First-principles data

formula & case & theory & remark & result \\
\hline
clean (100)-oriented TiN surface & reaction [C4H7O]* + Mo(CO)6 → [C4H7O]Mo(CO)5* + CO at a full inhibitor layer of butanal (bound by butanal → C4H7O* + ½ H2; 5.6 per nm²), less one molecule per cell,, 1.78 nm² cell, gas at 10 Pa & transition-state theory on rev-vdW-DF2//r2SCAN+rVV10 & not checked against measurements; an unconfirmed saddle; with estimated vibrations & log10 of the net rate per site in s⁻¹, ignoring competing reactions (150 °C) -24.3; log10 of the net rate per site in s⁻¹, ignoring competing reactions (250 °C) -20.1; log10 of the net rate per site in s⁻¹, ignoring competing reactions (350 °C) -17.1 \\
a-SiO2 (4.1 OH/nm²) & reaction [C6H5O]* + HfCl4 → Cl* + [C6H5O]HfCl3 at a full inhibitor layer of phenol (bound by phenol + OH* → C6H5O* + H2O; 4.1 per nm²), less one molecule per cell,, 1.45 nm² cell & rev-vdW-DF2//r2SCAN+rVV10 & not checked against measurements; one patch of a glass that a learned potential made; the slab has a lower form & reaction energy (from the separated reactants to the adsorbed products) -0.07 eV; reaction energy (from the separated reactants to the separated products) 0.60 eV \\
bare (110) face of copper & reaction [C6H6N]* + HfCl4 → Cl* + [C6H6N]HfCl3* at a full inhibitor layer of aniline (bound by aniline → C6H6N* + ½ H2; 3.7 per nm²), 1.08 nm² cell, gas at 10 Pa & transition-state theory on optB88-vdW//r2SCAN+rVV10 & not checked against measurements; the product can fall back, so it assumes a further step that takes 1 s; the top may be a constrained point on the way into the layer; with estimated vibrations & log10 of the net rate per site in s⁻¹, ignoring competing reactions (150 °C) -5.3; log10 of the net rate per site in s⁻¹, ignoring competing reactions (250 °C) -6.6; log10 of the net rate per site in s⁻¹, ignoring competing reactions (350 °C) -7.5 \\
a-HfO2 (6.7 OH/nm²) & reaction O-H* + LaCp3 → O-La(C5H5)2* + CpH (LaCp3 = tris(cyclopentadienyl)lanthanum) at a full inhibitor layer of (dimethylamino)trimethylsilane (bound by SiMe3(NMe2) + H* → SiC3H9* + C2H7N; 2.5 per nm²), 1.19 nm² cell & rev-vdW-DF2//r2SCAN+rVV10 & not checked against measurements; one patch of a glass that a learned potential made & transition-state energy (relative to the separated reactants) 1.26 eV; activation barrier (from the adsorbed state) 2.20 eV; shift of the transition-state energy by the inhibitor (inhibited less uninhibited surface, each at its best site) 2.14 eV; reaction energy (from the separated reactants to the adsorbed products) 0.89 eV; reaction energy (from the separated reactants to the separated products) 0.01 eV \\
bare (10-10) face of ruthenium & reaction [C6H6N]* + MoCl5 → Cl* + [C6H6N]MoCl4* at a full inhibitor layer of aniline (bound by aniline → C6H6N* + ½ H2; 3.3 per nm²), 0.92 nm² cell & r2SCAN+rVV10 & not checked against measurements; its electronic state is in doubt; r2SCAN+rVV10's magnetism here may be an artefact & transition-state energy (relative to the separated reactants) -1.42 eV \\
OH-passivated 4H-SiC(0001) (one Si–OH bond per topmost Si) & reaction O-H* + Hf(NEtMe)4 → O-Hf(NEtMe)3* + HNEtMe (Hf(NEtMe)4 = tetrakis(ethylmethylamido)hafnium), 1.80 nm² cell & rev-vdW-DF2//r2SCAN+rVV10 & not checked against measurements; on the hexagonally stacked one of this polytype's two terraces; the gaseous product is hardly bound there & reaction energy (from the separated reactants to the adsorbed products) -1.18 eV \\
Si(100)-(2×1):NH2,H (one pair per dimer, NH2 confined to one side of the dimer row) & MoCl5 adsorbed, 1.18 nm² cell & transition-state theory on optB88-vdW//r2SCAN+rVV10 & not checked against measurements; includes a rearrangement of the surface; the adsorbed molecule has a nearly broken bond & Arrhenius activation energy of molecular desorption (250 °C) 1.66 eV; log10 of the rate constant of molecular desorption in s⁻¹ (150 °C) -2.0; log10 of the rate constant of molecular desorption in s⁻¹ (250 °C) 1.8; log10 of the rate constant of molecular desorption in s⁻¹ (350 °C) 4.4; log10 of the rate constant of molecular desorption in s⁻¹ (450 °C) 6.2 \\
disordered RuO2 layer on Ru(0001), with 3.8 OH per nm² (a model of ruthenium's native oxide) & reaction MoCl5 → MoCl4* + Cl* at a full inhibitor layer of 3-hexyne (bound by hexyne → C6H10*; 0.6 per nm²), 1.57 nm² cell & r2SCAN+rVV10 & not checked against measurements; from a constrained structure, not a true saddle; one patch of a glass that a learned potential made & transition-state energy (relative to the separated reactants) -1.99 eV; shift of the transition-state energy by the inhibitor (inhibited less uninhibited surface, each at its best site) 0.26 eV \\
amorphous Al2O3 with 7.2 OH per nm² & reaction O-H* + MoO2(acac)2 → O-MoO2(acac)* + Hacac (MoO2(acac)2 = bis(acetylacetonato)dioxomolybdenum) at a full inhibitor layer of bis(dimethylamino)dimethylsilane (bound by SiMe2(NMe2)2 + H* → SiC4H12N* + C2H7N; 1.8 per nm²), 1.11 nm² cell, gas at 10 Pa & transition-state theory on rev-vdW-DF2//r2SCAN+rVV10 & not checked against measurements; a higher saddle may lie on the way; an unconfirmed saddle; one patch of a glass that a learned potential made; the slab has a lower form; with estimated vibrations & log10 of the reverse rate constant in s⁻¹ (250 °C) -2.0; log10 of the reaction probability per collision (250 °C) -12.1 \\
clean distorted cubic-phase TaN(100) & reaction HfCl4 → HfCl3* + Cl* at a full inhibitor layer of (dimethylamino)trimethylsilane (bound by SiMe3(NMe2) → SiC5H14N* + ½ H2; 1.9 per nm²), less one molecule per cell,, 1.54 nm² cell & r2SCAN+rVV10 & not checked against measurements; its electronic state is in doubt; the ideal slab's distortion is peculiar to this cell & transition-state energy (relative to the separated reactants) -2.77 eV; activation barrier (from the adsorbed state) 0.50 eV; reaction energy (from the separated reactants to the adsorbed products) -3.22 eV \\
amorphous TiO2 with 4.1 OH per nm², carrying the product of O-H* + Ru(chd)(CO)3 → O-Ru(CO)3(chd·H)* & reaction Ru(CO)3(chd·H)* + H2 → RuH(CO)3* + chd·H2, 1.46 nm² cell & HSE06-D3(BJ)//r2SCAN+rVV10 & not checked against measurements; one patch of a glass that a learned potential made & activation barrier (from the adsorbed state) 0.96 eV; transition-state energy (relative to the separated reactants) 0.82 eV; reaction energy (from the separated reactants to the adsorbed products) 0.04 eV; reaction energy (from the separated reactants to the separated products) 0.86 eV; reaction energy (from the separated reactants to the separated products, with the surface annealed) 0.28 eV; desorption energy of the gaseous product 0.82 eV \\
W(110), with half a layer of O in threefold hollows (2×1) & MoCl5 adsorbed on a full inhibitor layer of butanethiol (bound by BuSH → C4H9S* + ½ H2; 5.3 per nm²), less one molecule per cell,, 1.70 nm² cell & r2SCAN+rVV10 & not checked against measurements; the adsorbed precursor is ionized, so this holds only at about one per cell; the reference layer relaxed to a lower form & molecular adsorption energy (negative if bound) -1.87 eV \\
OH-terminated a-WO3 (4.1 OH/nm²) as a model for tungsten native oxide & reaction O-H* + Mo(MeCp)(CO)2(NO) → O-Mo(CO)2(NO)* + MeCpH (Mo(MeCp)(CO)2(NO) = dicarbonyl(methylcyclopentadienyl)(nitrosyl)molybdenum), 1.46 nm² cell & r2SCAN+rVV10 & this method missed its lab check on barriers; a lower path may exist; one patch of a glass that a learned potential made & activation barrier (from the adsorbed state) 0.92 eV; transition-state energy (relative to the separated reactants) 0.05 eV \\
Si0.5Ge0.5(100) carrying OH on the Si and H on the Ge of each dimer, alternately on either side of the row & reaction Ge-H* + MoCl5 → Ge-MoCl4* + HCl at a full inhibitor layer of (dimethylamino)trimethylsilane (bound by SiMe3(NMe2) + H* → SiC3H9* + C2H7N; 3.3 per nm²), 1.22 nm² cell & optB88-vdW//r2SCAN+rVV10 & not checked against measurements; an electron may have moved between the precursor and the surface; from a constrained structure, not a true saddle; one random arrangement of the alloy & transition-state energy (relative to the separated reactants) 3.27 eV; activation barrier (from the adsorbed state) 4.17 eV; shift of the transition-state energy by the inhibitor (inhibited less uninhibited surface, each at its best site) 4.06 eV \\
bare (110) face of molybdenum & tricarbonyl(cycloheptatriene)molybdenum adsorbed on a full inhibitor layer of acetic acid (bound by AcOH → C2H3O* + O* + ½ H2; 3.9 per nm²), 1.54 nm² cell & transition-state theory on r2SCAN+rVV10 & not checked against measurements; with estimated vibrations & Arrhenius activation energy of molecular desorption (250 °C) 0.72 eV; log10 of the prefactor of molecular desorption in s⁻¹ (250 °C) 17.9; log10 of the rate constant of molecular desorption in s⁻¹ (150 °C) 9.4; log10 of the rate constant of molecular desorption in s⁻¹ (250 °C) 11.0; log10 of the rate constant of molecular desorption in s⁻¹ (350 °C) 12.1 \\
clean Mo(110) vs. amorphous HfO2 with 6.7 OH/nm² & initial uptake of tricarbonyl(cycloheptatriene)molybdenum with no inhibitor, precursor at 10 Pa & transition-state theory on r2SCAN+rVV10 (no better than guessing on published processes) & this method missed its lab check on sticking probabilities; first steps on ideal surfaces, not a film's selectivity; one patch of a glass that a learned potential made; this approach missed its lab check on selectivity; uptake on HfO2 may be too low; uptake on Mo(110) may be too high & log10 of the uptake rate on Mo(110) over that on HfO2 (250 °C) 11.1; log10 of the uptake rate on Mo(110) over that on HfO2 (350 °C) 10.3 \\
bare β-Mo2N(001) & MoCl5 adsorbed, 1.44 nm² cell, gas at 10 Pa & transition-state theory on rev-vdW-DF2//r2SCAN+rVV10 & not checked against measurements; its electronic state is in doubt; r2SCAN+rVV10's magnetism here may be an artefact; the slab has a lower form & log10 of the equilibrium fractional coverage by the intact molecule, ignoring reactions (250 °C) 0.0 \\
ZnO(0001) (wurtzite, hydroxylated, bridging OH 5.6/nm²) & reaction [C4H9S]* + Hf(NMe2)4 → NMe2* + [C4H9S]Hf(NMe2)3 (Hf(NMe2)4 = tetrakis(dimethylamido)hafnium) at a full inhibitor layer of butanethiol (bound by BuSH + OH* → C4H9S* + H2O; 5.5 per nm²), 1.44 nm² cell, gas at 10 Pa & transition-state theory on HSE06-D3(BJ)//r2SCAN+rVV10 & not checked against measurements; from a constrained structure, not a true saddle; the final products' energy is unknown; the polar slab has an unscreened field; with estimated vibrations & log10 of the net rate per site in s⁻¹, ignoring competing reactions (150 °C) -83.2; log10 of the net rate per site in s⁻¹, ignoring competing reactions (250 °C) -68.8; log10 of the net rate per site in s⁻¹, ignoring competing reactions (350 °C) -58.9 \\
β-Si3N4(0001) surface with OH and NH densities of 6.0 and 6.0 nm⁻², respectively & bis(ethylbenzene)molybdenum adsorbed, 1.50 nm² cell & transition-state theory on r2SCAN+rVV10 & not checked against measurements; the slab has a lower form & Arrhenius activation energy of molecular desorption (250 °C) 0.81 eV; log10 of the prefactor of molecular desorption in s⁻¹ (250 °C) 18.2; log10 of the rate constant of molecular desorption in s⁻¹ (150 °C) 8.6; log10 of the rate constant of molecular desorption in s⁻¹ (250 °C) 10.4; log10 of the rate constant of molecular desorption in s⁻¹ (350 °C) 11.6; log10 of the rate constant of molecular desorption in s⁻¹ (450 °C) 12.5 \\
amorphous InGaZnO4 with 6.9 OH per nm² & reaction Hf(OtBu)4 → Hf(OtBu)3* + OtBu* (with one of the surface's OH pulled off it and onto the Hf in the product's settled form; Hf(OtBu)4 = tetrakis(tert-butoxo)hafnium), 2.33 nm² cell, gas at 10 Pa & transition-state theory on rev-vdW-DF2//r2SCAN+rVV10 & this method missed its lab check on sticking probabilities; a lower path may exist; includes a rearrangement of the surface; one patch of a glass that a learned potential made; the adsorbed molecule has a nearly broken bond; the slab has a lower form; with estimated vibrations & log10 of the rate constant of the reaction from the adsorbed state in s⁻¹ (250 °C) -1.9 \\
W-terminated WC(0001), bare & MoO2Cl2 adsorbed on a full inhibitor layer of aniline (bound by aniline → C6H6N* + ½ H2; 3.4 per nm²), 0.88 nm² cell & transition-state theory on r2SCAN+rVV10 & not checked against measurements; the layer has a lower form; with estimated vibrations & log10 of the prefactor of molecular desorption in s⁻¹ (400 °C) 18.4 \\
a-Ta2O5 (4.7 OH/nm²) & reaction Ru(PhEt)(Et-chd) → RuC8H12* + C8H10* (and then C8H10 leaves to the gas; Ru(PhEt)(Et-chd) = (1-ethyl-1,4-cyclohexadiene)(ethylbenzene)ruthenium), 1.27 nm² cell, gas at 10 Pa & transition-state theory on optB88-vdW//r2SCAN+rVV10 & r2SCAN+rVV10 missed its lab check on sticking probabilities; a lower path may exist; crowded by its periodic images; one patch of a glass that a learned potential made; the saddle may be that of another motion; the slab has a lower form & Arrhenius activation energy of the reaction from the adsorbed state (250 °C) 1.67 eV; log10 of the rate constant of the reaction from the adsorbed state in s⁻¹ (250 °C) -2.5; log10 of the reverse rate constant in s⁻¹ (250 °C) 6.5; log10 of the reaction probability per collision (250 °C) -6.3 \\
wurtzite-type CoO(0001) surface with a bridging OH coverage of 5.7 nm⁻² (model of the native oxide of Co) & tetrakis(dimethylamido)hafnium adsorbed on a full inhibitor layer of butylphosphonic acid (bound by BuPO3H2 → PC4H10O3* + H*; 2.8 per nm²), less one molecule per cell,, 1.40 nm² cell & r2SCAN+rVV10 & - & shortest distance from the molecule's N to an inhibitor's H 1.86 Å; shortest distance from the molecule's Hf to the surface's O 2.31 Å; height of the precursor's Hf above the undisturbed layer's top heavy atom -1.5 Å; net Bader charge of the adsorbed molecule 0.05 e \\
amorphous MoO3 slab with a surface OH density of 4.1 per nm², modeling the native oxide on molybdenum & H2 adsorbed on a full inhibitor layer of acetic acid (bound by AcOH + OH* → C2H3O2* + H2O; 4.1 per nm²), 1.46 nm² cell & transition-state theory on rev-vdW-DF2//r2SCAN+rVV10 & r2SCAN+rVV10 missed its lab check on layers' densities and losses; one patch of a glass that a learned potential made; the reference surface relaxed to a lower form & log10 of the rate constant of molecular desorption in s⁻¹ (150 °C) 12.9; log10 of the rate constant of molecular desorption in s⁻¹ (250 °C) 12.9; log10 of the rate constant of molecular desorption in s⁻¹ (350 °C) 12.8; log10 of the rate constant of molecular desorption in s⁻¹ (450 °C) 12.8 \\
bare (111) face of rhodium & full inhibitor layer of aniline (bound by aniline → C6H6N* + ½ H2), 0.99 nm² cell, 3.0 molecules per nm² & r2SCAN+rVV10 & - & diameter of the widest opening once the most weakly held molecule is removed 4.1 Å; fraction of the surface covered by the molecules' van der Waals spheres 0.91; diameter of the widest opening 2.0 Å; mean height of the molecules' top atoms above the surface 3.9 Å \\
clean (100)-oriented TiC surface & reaction Mo(CO)6 → Mo(CO)5* + CO*, 1.21 nm² cell, gas at 10 Pa & transition-state theory on optB88-vdW//r2SCAN+rVV10 & r2SCAN+rVV10 missed its lab check on sticking probabilities; the product can fall back, so it assumes a further step that takes 1 s; the saddle may be that of another motion & log10 of the net rate per site in s⁻¹, ignoring competing reactions (150 °C) -2.2; log10 of the net rate per site in s⁻¹, ignoring competing reactions (250 °C) -5.0; log10 of the net rate per site in s⁻¹, ignoring competing reactions (350 °C) -6.9; log10 of the net rate per site in s⁻¹, ignoring competing reactions (450 °C) -8.3 \\